Computed values

## Eu2BeGe3 (space group P6/mmm, hexagonal)
r²SCAN results
magnetic moment: 0.00 μB/atom

## LiLaS2 (space group Pna21)
r²SCAN results
magnetic moment: 0.00 μB/atom

## Rb2SiCl6 (space group Fm-3m, cubic)
r²SCAN+rVV10 results
magnetic moment: 0.00 μB/atom

## double perovskite lanthanum magnesium titanate
r²SCAN results
magnetic moment: 0.00 μB/atom

## Be4SiN4 (space group Cmcm, orthorhombic)
GGA-PBE results
magnetic moment: 0.00 μB/atom

## WMnB (space group Pnma, orthorhombic)
GGA-PBE results
magnetic moment: 0.50 μB/atom

## KMn3O4 (space group I-4, tetragonal)
r²SCAN+U results
magnetic moment: 0.50 μB/atom

## Sr2CoO3F (space group C2221, orthorhombic)
r²SCAN results
magnetic moment: 0.00 μB/atom

## Heusler TmAg2In
GGA-PBE results
remark: 4f moments left out
magnetic moment: 0.00 μB/atom

## lead(II) disulfate (space group C2, monoclinic)
r²SCANh results
magnetic moment: 0.00 μB/atom

## PbThI6 (space group P-31c, trigonal)
r²SCAN+rVV10 results
magnetic moment: 0.00 μB/atom

## FeF4 (space group P1)
r²SCAN+U results
magnetic moment: 0.27 μB/atom

## KLiZnCl4 (space group P2)
r²SCANh results
magnetic moment: 0.00 μB/atom

## NiPdS2 (space group Pmmm)
GGA-PBE results
magnetic moment: 0.00 μB/atom

## Li2CaGe (space group Pnnm, orthorhombic)
HSE results
magnetic moment: 0.00 μB/atom

## LuHO (space group F-43m)
r²SCAN+rVV10 results
magnetic moment: 0.00 μB/atom